{"compound": "BiSbTe3", "space_group": "P2/m", "system": "interstitial Zn, an ordered alloy", "method": "HSE", "d_min(Zn–Te), q = +2 [Å]": 2.56, "d_min(Zn–Sb), q = 0 [Å]": 2.62}
{"compound": "interstitial H at the interface between SiO2 and Si0.5Ge0.5(001) strained to the Si lattice", "system": "8.6 Å into the Si0.5Ge0.5 from interface 1, bonded to 1 Ge + 1 Si at charge +1, bonded to 1 Si at charge -1, Fermi level at the VBM of Si0.5Ge0.5, against H2 molecules", "method": "HSE", "remark": "one site in one model; includes a wider rearrangement of the stack; not checked against measurements", "formation energy (q = +1) [eV]": 1.30, "formation energy (q = 0) [eV]": 1.86}
{"compound": "monoclinic gallium oxide", "system": "As_i center, q = +5, n_def = 1 × 10²⁰ cm⁻³, no scattering by free carriers", "method": "r2SCAN + T-matrix and Boltzmann transport", "remark": "this method missed its lab check on dopants that give free carriers; the defect's scattering is probably a little low", "average rate of phonon scattering by defects at 1.5 THz [ns⁻¹]": 19, "average rate of phonon scattering by defects at 2 THz [ns⁻¹]": 130, "average rate of phonon scattering by defects at 3 THz [ns⁻¹]": 250, "average rate of phonon scattering by defects at 4 THz [ns⁻¹]": 250, "average rate of phonon scattering by defects at 6 THz [ns⁻¹]": 290}
{"compound": "antipolar orthorhombic (Pbca) Hf0.5Zr0.5O2 where Si occupies 3.12% of the cation sites and uncompensated vacancies occupy 3.12% of the O sites", "system": "cell and ions relaxed to zero stress, single Zr16Hf15SiO62 SQS cell", "method": "GGA-PBEsol", "remark": "not checked against measurements; an electronic state is unsure", "calculated bandgap energy (counting any defect levels) [eV]": 0.74}
{"compound": "zirconium disilicide", "space_group": "#63", "system": "Re_Zr center", "method": "RPBE on r2SCAN geometries", "remark": "not checked against measurements", "Re impurity formation energy, referenced to bulk Re and bulk Zr [eV]": 3.21}
{"compound": "GaAs(110) + 3.0 Br/nm² (adsorbed on the bare surface)", "system": "removal of one surface atom as GaBr(g), A = 1.35 nm² per surface cell", "method": "HSE06//r2SCAN+rVV10", "remark": "not checked against measurements; a rebuilt layer, which a real surface needn't reach; an upper bound", "removal energy of the most easily removed site found, with surface species providing any ligands [eV]": 2.55}
{"compound": "the product complex of the gas-phase ligand exchange MoCp2Cl2 + Si2H6 → MoHCp2Cl + SiH3SiH2Cl", "system": "singlet", "method": "ωB97X-D3(BJ)", "separation of the silicon and chlorine atoms between which the reaction forms a bond [Å]": 2.08, "MBO of the Si–Cl bond that forms in the reaction": 1.05}
{"compound": "solid Lu(C13H28N3)(C5H5)2 (C13H28N3 has SMILES CC(C)N=C([N-]C(C)C)N(C(C)C)C(C)C)", "system": "hypothetical P21/c molecular crystal with 4 formula units in the primitive cell, packing taken from the Y analog", "method": "rev-vdW-DF2", "mean r(Lu–N) [Å]": 2.263, "mean r(Lu–C) [Å]": 2.602, "nearest C–H distance between neighboring molecules [Å]": 2.65, "min. intermol. H-H dist. [Å]": 2.17, "min. intermol. C-C dist. [Å]": 3.56}